Simulation summary

1. Hf2S2Se4Ta (P3m1), under uniaxial strain of +0.8% in the [0001] direction: vdW-DF-C09 calculated E_gap 0.00 eV
2. wolframite-type indium tantalate, +0.75% shear, axes [100] and [010]: HSE06@PBE calculated E_gap 5.45 eV
3. La4Al2O (I4/mmm), on the lattice of La4In2O: HSE06 hybrid DFT elastic stiffness constant C33 67.08 GPa, elastic stiffness constant C44 22.20 GPa, ν (Hill average) 0.251, longitudinal sound velocity vl (polycrystalline) 4.174 km/s, S-wave velocity of the polycrystalline material 2.408 km/s, Debye temperature (elastic) 255.4 K
4. Ti2SnS3Se3 (P3m1), -1.5% uniaxial strain along [1-100]: BEEF-vdW atomic volume 24.0 Å3/atom